Compound; Space group; Method; Result
tetragonal MoTaN; P4/nmm, No. 129; r2SCAN meta-GGA; "wavelength (dip in reflectance) 420 nm; reflectance (dip in reflectance) 44 %"
orthorhombic C6H3ClN2O4; P212121, No. 19; r2SCAN+rVV10; "electrons per atom (filled shells, N 2p) 1.9; band centre from the valence band top (filled shells, N 2p) -7.72 eV; electrons per atom (filled shells, Cl 3p) 5.0; band centre from the valence band top (filled shells, Cl 3p) -2.61 eV"
MgIBr; P21/m; r2SCAN + SOC; "valence spin splitting 0.00 meV; valence spin splitting coefficient α 0.00 eV Å; conduction spin splitting 0.00 meV; conduction spin splitting coefficient α 0.00 eV Å"
Na4ScPa3Se8; R-3m; r2SCAN+rVV10; theoretical band gap with spin-orbit coupling 0.14 eV
monoclinic BiYLi2Te4; P2/m, No. 10; r2SCAN shifted to the HSE06 gap + SOC; "theoretical onset above band gap 0.18 eV; onset of direct absorption at 10 per μm 1.76 eV; direct absorption at 589 nm 33 per μm; efficiency of an ideal solar cell 0.5 μm thick by direct absorption 28.2 %"
CdThMo3O12; P63/m; r2SCAN meta-GGA; formation energy -2.43 eV per atom
cubic TaMgLaSrO6; F-43m, No. 216; r2SCAN meta-GGA; "electrons per atom (filled shells, La 5d) 1.1; band centre from the valence band top (filled shells, La 5d) -2.61 eV; electrons per atom (filled shells, La 4f) 0.2; band centre from the valence band top (filled shells, La 4f) -1.62 eV; electrons per atom (filled shells, Ta 5d) 2.4; band centre from the valence band top (filled shells, Ta 5d) -3.66 eV"
orthorhombic InMnYSe3; Cmcm, No. 63; r2SCAN + SOC; "magnetic anisotropy constant 0.11 MJ/m³; magnetic anisotropy energy 0.11 meV per magnetic atom"
hexagonal Hf2Si; P63/mmc, No. 194; r2SCAN meta-GGA; bulk modulus 139 GPa
hexagonal Fe3MnNb2; P63/mmc, No. 194; r2SCAN meta-GGA; "field gradient Vzz (Nb) 1.09 ×10²¹ V/m²; field gradient's asymmetry (Nb) 0.00; quadrupole coupling size (Nb) 8.44 MHz; highest NQR line (Nb) 1.41 MHz; field gradient Vzz (Mn) -1.66 ×10²¹ V/m²; field gradient's asymmetry (Mn) 0.00"
monoclinic CeNaKSe3; P21/m, No. 11; r2SCAN+rVV10; "nearest neighbours (Ce–Se) 2.71 Å; nearest neighbours (Na–Se) 2.95 Å; nearest neighbours (K–Se) 3.18 Å"
monoclinic VB3; C2/m, No. 12; r2SCAN meta-GGA; theoretical band gap 0.00 eV
hexagonal LaCmCl6; P-6, No. 174; r2SCAN+rVV10; "energy above hull 4 meV/atom; cohesive energy 4.78 eV/atom; density 4.88 g/cm³; net moment 0.00 μB per formula unit; formation energy with spin-orbit coupling -2.734 eV/atom"
orthorhombic Ti2CaO5; Cmcm, No. 63; r2SCAN shifted to the HSE06 gap; "refractive index at long wavelengths 1.86; electronic permittivity 3.45; refractive index at 589 nm 1.89; birefringence at long wavelengths 0.177; birefringence at 589 nm 0.183; Abbe number 34"
inverse spinel Fe2NiO4; Imma, No. 74; r2SCAN+U; mean electron effective mass 2.60 electron masses
monoclinic HfYSr2As4; P2/m, No. 10; r2SCAN+rVV10; "reflectance (450 nm) 31 %; reflectance (550 nm) 35 %; reflectance (633 nm) 34 %; reflectance (650 nm) 35 %"